Calculated properties

polar orthorhombic (Pca21) HfO2 with Pr on 6.25% of the cation sites and compensating vacancies on 1.56% of the O sites, stress-free, one quasi-random Hf30Pr2O63 cell, single domain, axis 1 the long one and 3 along the polarization as counted from fluorite / DFT-PBEsol (remark: not checked against measurements) / piezoelectric constant d33 -2.5 pm/V / piezoelectric constant d31 -2.6 pm/V / piezoelectric constant d32 -2.2 pm/V / piezoelectric constant d15 -3.2 pm/V / piezoelectric constant d24 7.5 pm/V / piezoelectric constant d33,f of a clamped film (along c) -4.01 pm/V